Simulation summary

InAlTe2 in P-6m2
functional: r2SCAN+D3(BJ)
formation energy: -0.42 eV per atom

Pb5S4Te in I4/m
functional: PET-OMat-S (machine-learned potential)
formation energy: -0.49 eV per atom

Ti4CrMoN6 in C2/m
functional: GGA-PBEsol
formation energy: -1.43 eV per atom

Mg2ZnCuO4 in Pm
functional: r2SCAN meta-GGA
formation energy: -1.91 eV per atom

D011 NiAl3
functional: PET-OMat-S (machine-learned potential)
formation energy: -0.40 eV per atom
experiment: formation enthalpy -150.6 kJ/mol (orthorhombic, 298 K)

Ge5Si4C3 in Cm
functional: DFT-LDA
remark: doubtful: it includes the strain energy of another functional's geometry
formation energy: 0.33 eV per atom

Heusler TiFe2Sn in Fm-3m
functional: SevenNet-l3i5 (machine-learned potential)
formation energy: -0.33 eV per atom

NiPt5GeSi5 in Pm
functional: r2SCAN meta-GGA
remark: doubtful: it includes the strain energy of another functional's geometry
formation energy: -0.51 eV per atom